First-principles data

[r2SCAN+D3(BJ)] RbAuF6 (rubidium gold fluoride) (R-3, no. 148), neutral F_i, 24-site supercell, all Δμ = 0 relative to the elemental phases (remark: doubtful: it includes the strain energy of another functional's geometry): defect formation energy = 0.69 eV
[mBEEF] SnHfLi4Na4O8 (P-1, no. 2): onset of strong absorption (10 per μm) = 4.658 eV, reflectance at 589 nm = 7.851 %, refractive index at 589 nm = 1.779, extinction coefficient at 589 nm = 0.000, refractive index at 193 nm = 2.015, extinction coefficient at 193 nm = 0.463
[r2SCANh] CuHg2GaTe4 (I-42m): calculated band gap = 0.51 eV
[DFT (PBEsol)] intermetallic MnRhPt6 (I4/mmm, no. 139), neutral V_Pt (site 1 of 2), 32-site supercell: density of states within about 0.4 eV of the Fermi level = 1.103 states/eV per atom, spin polarisation near the Fermi level = -0.62 %, net spin moment of the cell = 0.241 μB, largest spin moment on one atom = 3.901 μB
[WC] intermetallic TiFe2Rh(110) (F-43m, no. 216), 8.3 Å thick layer (remark: doubtful): density of states within about 0.2 eV of the Fermi level = 0.752 states/eV per atom, spin polarisation near the Fermi level = -38.05 %, largest spin moment on one atom = 2.851 μB
[optB88-vdW] Sr2Au2Sb (strontium gold antimonide) (P4/mbm, no. 127): density of states within about 0.4 eV of the Fermi level = 0.450 states/eV per atom
[r2SCAN meta-GGA] Ti3Cu3S8 (titanium copper sulfide) (R-3m, no. 166): density of states within about 0.4 eV of the Fermi level = 0.371 states/eV per atom
[r2SCAN meta-GGA] intermetallic Pt3NiAl4 (P4/mmm, no. 123), neutral V_Pt (14-fold site), 32-site supercell, all Δμ = 0 relative to the elemental phases: defect formation energy = 1.09 eV
[rigid-ion Morse (force field)] ZrSi2O6 (C2/c, no. 15): lowest optical phonon at the zone centre (negative if imaginary) = 139.2 cm⁻¹
[vdW-DF2] BaRuO3 (barium ruthenium oxide) (P63mc, no. 186), F_O, 16.7% F doping: density of states within about 0.4 eV of the Fermi level = 0.532 states/eV per atom
[AM05] intermetallic AuCu4In (F-43m, no. 216), Pb_In, sublattice concentration 1/4: density of states within about 0.4 eV of the Fermi level = 0.353 states/eV per atom
[rev-vdW-DF2] SiSe2 (P21/c), Cr substituting for Si (site 1 of 2), 1 in 8: net spin moment of the cell = 2 μB, largest spin moment on one atom = 2.027 μB
[HSE06 hybrid DFT] Ti3TaAl2N2 (titanium tantalum aluminum nitride) (P3m1, no. 156), C_N (next to 3 Ta and 3 Ti), sublattice concentration 1/8 (remark: doubtful): substitution energy = 0.85 eV
[r2SCAN meta-GGA] TiNb2Ge2 (titanium niobium germanide) (P4/mbm, no. 127), (100) face, 10.1 Å thick layer: surface energy = 2.53 J/m2
[HISS] CaCu2Al2 (I4/mmm): calculated band gap = 0.00 eV
[SevenNet-0 (machine-learned potential)] Pb3MgS2Se2 (Pmm2, no. 25), neutral V_Se (site 1 of 2), 32-site supercell, all Δμ = 0 relative to the elemental phases: defect formation energy = 1.64 eV